crystal & case & method & remark & core-level N 1s binding-energy shift (relative to N bonded to 2 C and Hf in gaseous Hf(NEt2)4) [eV] \\
\hline
α-cristobalite SiO2(101) with 4.9 single silanols per nm² & N atom (in C8H21HfN2; bonded to 2 C and Hf; one of 2 alike) of the adsorbed product of the step O-Hf(NEt2)3* → O-HfH(NEt2)2* + EtN=CHMe (earlier: Hf(NEt2)4 binds at O-H and loses NEt2 as HNEt2), coverage 0.61 per nm² & PBEsol ΔSCF on r2SCAN+rVV10 geometries & not checked against measurements; the product may have lower forms & 0.20 \\